Computed values

- adsorbate-free Mo(110), adsorbed product of the step SiMe3* → SiMe2* + Me* (earlier: SiMe3(NMe2) dissociates at its bond to NMe2), at a coverage of 0.89/nm²: r2SCAN on r2SCAN+rVV10 geometries (remark: the product may have lower forms) Φ (with adsorbate) 3.59 eV
- CH₃CH(CH₂)CH₃* → CH₃C(CH₂)CH₃* + H* on the Al-terminated RuAl(100) surface: rev-vdW-DF2 (remark: this method missed its lab check) activation energy from the adsorbed reactant 0.93 eV
- H2S adsorbed on amorphous SiO2 with 4.1 OH per nm², coverage 0.69 per nm², intact: RPA+rSE@PBEsol//r2SCAN+rVV10 (remark: the same calculation in CCSD(T)-corrected RPA+rSE missed its lab check; one small patch, and a learned potential made the glass; the surface is metastable, as it has a lower form) energy of adsorption, negative when adsorption is favorable -0.47 eV
- S–Ca pair (neutral atoms, isolated), collision: head-on, energy: CM frame, electronic state: lowest found: scalar-relativistic MP2 (remark: not checked against measurements) distance of closest approach at 1 eV 1.766 Å, distance of closest approach at 3 eV 1.685 Å, distance of closest approach at 10 eV 1.504 Å, distance of closest approach at 100 eV 0.954 Å, distance of closest approach at 300 eV 0.701 Å, distance of closest approach at 1000 eV 0.4493 Å
- hafnon (hafnium orthosilicate), Al substitutional on Si (Al(Si)), total spin moment of 1 μB in the 0 charge state and 0 μB in the -1 charge state: HISS (remark: the same atoms are lower as another defect; the carrier changes its orbital on the way; from an extrapolated curve; such barriers missed their lab check, and real ones can be far lower) classical hole-capture energy barrier from the crossing of the configuration-coordinate curves, initial charge -1 0.01 eV
- reaction Ru(MeCp)2(g) + 31 O3(g) → Ru(s) + 12 CO2(g) + 31 O2(g) + 7 H2O(g): CCSD(T) with measured sublimation enthalpies enthalpy change of the reaction at 298 K -114.44 eV
- pristine CoSi₂(111) terminated by a complete Si–Co–Si triple layer, C atom (bonded to 3 H and C; one of 2 alike) of intact adsorbed iPrOH, at a coverage of 0.91/nm²: RPBE ΔSCF on r2SCAN+rVV10 geometries (remark: its lab check passed, but had no case like this; the hole is probably overscreened in this small cell) E_B(C 1s) (E_F = 0, calibrated to one experimental line) 285.58 eV
- clean a-InGaZnO₄ slab, surface In atom (bonded to 3 O; 1.3 Å below the adsorbate-free surface's top heavy atom) beside reacted Si2H6 (split into H3OSi (with O from the slab, with no bond to the surface) and SiH3 (on O)), at a coverage of 0.86/nm²: r2SCAN on r2SCAN+rVV10 geometries (remark: one small patch, and a learned potential made the glass; other products may be lower) atoms-in-molecules (AIM) charge on In in the ground state 1.24 e, Bader charge of In with the core hole (hole charge included) 1.55 e
- aqueous [Pt(OH)₂(H₂O)₄]²⁺ ion, octahedral coordination, spin singlet: ωB97M-V/SMD//B3LYP-D4 with no outer waters platinum–hydroxo Wiberg bond order (WBO) 0.64, lowest Wiberg index between platinum and an aqua ligand 0.28, max Wiberg BO for Pt–aqua bonds 0.41
- Ir (space group Fm-3m), interstitial Cl, most stable site, Cl next to 4 Ir, Cl taken from HCl with release of H2: PBEsol on rescaled r2SCAN geometries (remark: not checked against measurements; the small cell strains the interstitial, raising its energy) heat of solution without zero-point correction 9.19 eV, impurity solution energy after r2SCAN zero-point correction 9.24 eV
- Si(CH₃)₃-OSi(CH₃)₃(aq), initial state, bond at the dash not yet attacked: ωB97M-V/SMD//B3LYP-D4 Si–O(leaving group) Wiberg bond index 0.73, q_IAO(central Si) 1.59 e, IAO charge on the leaving O -0.99 e, E_HOMO -9.890 eV, lowest virtual orbital energy ε_L (possibly a diffuse state) 1.028 eV
- copper (Cu) (space group Fm3̄m, #225), interstitial N paired with Ta substituting for Cu, separated by 4.11 Å, 1 host atom adjacent to both, 6 Cu around N, 108-site supercell: DFT (r2SCAN) (remark: not checked against measurements; may not be converged with the k-mesh) binding energy E_b (positive values indicate an attractive interaction) 0.033 eV
- N_Cu defect 1.0 Å beneath the Al-terminated (001) surface of θ-CuAl₂, off-site relaxation of N: r2SCAN+rVV10 on rescaled rev-vdW-DF2 geometries (remark: the same calculation in rev-vdW-DF2 missed its lab check on pure metals; metastable, as a structure with a displaced host atom lies lower; reference state: metastable, as the impurity lies lower away from the site) segregation energy E_seg with respect to the same type of site at a depth of 3.5 Å (negative if this site is favoured) -1.03 eV
- wurtzite GaN containing 58.3 at.% scandium relative to total cations, fully relaxed Sc₂₈Ga₂₀N₄₈ supercell, one special quasi-random structure: r2SCAN+rVV10 (remark: this method missed its lab check) ε∞ (E ⊥ c) 6.06, high-frequency dielectric constant parallel to the c axis 6.36
- clean (100) surface of TiN, reaction MoOCl4 → MoOCl3* + Cl* at a full inhibitor layer of butanethiol (bound by BuSH → C4H9S* + ½ H2; 5.6 per nm²), lateral cell area: 1.78 nm²: optB88-vdW//r2SCAN+rVV10 (remark: not checked against measurements; from a constrained structure, not a true saddle; its electronic state is in doubt; the adsorbed precursor is ionized, so this holds only at about one per cell; the inhibitors move aside, over an unknown barrier; the reference layer relaxed to a lower form) activation energy from the adsorbed state 2.61 eV
- isolated slab with 4 metal-atom layers built from bulk P21/c ZrO₂ in the (001) orientation, equilibrium in-plane lattice, per-area values based on the as-cut area, adsorbate-free: one-shot HSE06 on r2SCAN+rVV10 orbitals and geometries (remark: not checked against measurements; the film left that phase as it relaxed, and what it became depends on the search) surface excess energy per unit area relative to the parent crystal, averaged over both sides 0.875 J/m2, excess energy over the monoclinic bulk crystal (space group P21/c) 366.6 meV per cation